Calculated properties

At the DFT-LDA level, a neutral Pt-on-Si antisite (next to 4 Mo and 2 Pt) in molybdenum platinum silicide MoPt2Si3 (Pmc21, orthorhombic) (24-atom cell) shows an average DOS within approximately ±0.4 eV of the Fermi level of 0.364 states/eV per atom.
At the DFT (PBEsol) level, a H substitutional on O (site 4 of 4) in NaFeSO4F (P-1, triclinic) (1 in 16) (remark: doubtful: the cell isn't fully relaxed) shows a substitution energy of 3.45 eV.
According to PBEsol+DMFT, a Zn substitutional on Cu in tetragonal spinel GeCu2O4 (1 in 8) (remark: not the ground state) has a largest long-lived d-shell local moment in the paramagnetic state of 0.871 Bohr magnetons and a largest instantaneous d-shell magnetic moment of 0.945 Bohr magnetons.
At the DFT (r2SCAN) level, Mg3Zn4CdS2Se2Te4 (P1, triclinic) shows a formation energy per atom of -0.91 eV per atom.